Calculated properties

Q: What does HSE06-D3(BJ)//r2SCAN+rVV10 give for the etch step *HfF4 + *O + HF(g) + HF(g) → *HfF4-F + *O-H + HF(g) (HF splitting its H-F bond over HfF4 and O, with a second HF as the proton's relay) on F-terminated m-HfO2(-111) (18.3 F nm⁻²) (initial Hf site coordination: 3 O at 1.96/1.98/2.22 Å + 4 F at 2.01/2.05/2.14/2.34 Å, A_cell = 1.31 nm²) (remark: not checked against measurements; an adsorbed atom ends beneath the surface; other bonds change too; the surface is metastable, as it has a lower form)?
A: The ΔE (separated reactants → separated products, best site) is -0.08 eV.

Task: estimate the HSE06 on r2SCAN geometries result for an O atom (bonded to 4 In; 3.25 Å from the defect) at interstitial H (charge -1; as H on metal; nearest metals In at 1.7 Å, In at 1.8 Å, In at 2.7 Å, Zn at 3.4 Å and Zn at 3.6 Å) in amorphous InZnO_x (In/Zn = 5/1) (remark: such values missed their lab check; a learned potential made the glass; usually not the lowest form at this charge).
Answer: electric quadrupole coupling constant C_Q of the O-17 nucleus -1.69 MHz

Task: estimate the ωB97M-V/SMD//B3LYP-D4 with 12 explicit outer waters result for the aqueous equilibrium [Pb(C2H6O7P2)(H2O)3] ⇌ [Pb(C2H5O7P2)(H2O)3]⁻ + H⁺ (ligand, in any protonation state: 1-hydroxyethane-1,1-diphosphonate) (remark: this method missed its lab check; the method's mean absolute error on like measurements is 1.6 log units).
Answer: acid ionization constant (pK_a) at 25 °C 3.8 and standard Gibbs free energy change for the reaction at 25 °C 21.7 kJ mol⁻¹

Task: estimate the r2SCAN molecular dynamics result for the recoil ejection of F from the surface of (100) face of Si0.5Ge0.5, 2×1 reconstructed and covered with one hydrogen per dimer atom, after gaining 3.3 HF units per square nanometer (outermost F atom with 1 F-Si bond to the surface, 8.195 eV recoil along the outward surface normal, 1.22 nm² cell, 0 K, single trajectory).
Answer: outward z-displacement of F at time 76.06 fs 3.51 Å

Q: What does rev-vdW-DF2 give for the TS for N hopping inward at Co(0001) in its ferromagnetic state (end states: most stable surface site and most stable subsurface site down to 2.15 Å, moving atom: the most weakly adsorbed of 5 N per cell (10.5 nm⁻²), others remain adsorbed)?
A: The vertical position of N above the clean surface's outermost atoms is -0.04 Å, the nearest N–Co separation is 1.67 Å, the shortest distance from this nitrogen atom to another nitrogen atom of the layer is 2.78 Å, the Bader charge on N is -0.89 e and the change in the slab's magnetic moment is -11 μB.

Q: What does HSE06 on r2SCAN geometries give for an O atom (bonded to 3 In and 1 Zn; 2.93 Å from the defect) at interstitial H (charge -1; as H on metal; nearest metals Zn at 1.9 Å, In at 2.0 Å, Zn at 2.1 Å, Zn at 2.8 Å and In at 3.3 Å) in amorphous InZnO_x (In/Zn = 2/1) (remark: such values missed their lab check; a learned potential made the glass; usually not the lowest form at this charge)?
A: The electric quadrupole coupling constant C_Q of the O-17 nucleus is -2.27 MHz.

Q: What does ωB97X-D3(BJ) give for the transition state for gas-phase ligand exchange between Ti(CH3)Cl3 and AlH(CH3)2 to give TiHCl3 and Al(CH3)3 (singlet PES, step 1/2)?
A: The r_Ti–C (bond cleaved in the reaction) is 2.12 Å, the Mayer bond order of the reaction's scissile Ti–C bond is 1.04, the r_Al–H (bond cleaved in the reaction) is 1.68 Å, the Mayer bond order of the reaction's scissile Al–H bond is 0.43, the Ti-H bond distance (bond that forms during the reaction) is 1.77 Å and the Ti–H Mayer BO (bond made in the reaction) is 0.49.

Q: What does r2SCAN+rVV10 give for the etch step (*O)SiF3 + FNO(g) → *ONO + SiF4(g) (FNO breaking the last Si-O back bond; once the site has reacted with 2 HF) on SiO2 (amorphous, F coverage 4.1 nm⁻²) (reaction site: Si, initial bonds to F: 1.56, 1.57 and 1.57 Å, to O: 1.60 Å, bond broken: 1.60 Å, cell area: 1.45 nm²) (remark: this method missed its lab check on barriers; a lower path may exist; one patch of a glass that a learned potential made; one site of one small amorphous model; the surface is metastable, as it has a lower form)?
A: The forward barrier from the adsorbed state is 0.47 eV, the relative TS energy (separated reactants = 0) is 0.08 eV and the activation energy of the reverse reaction starting from the adsorbed products is 0.09 eV.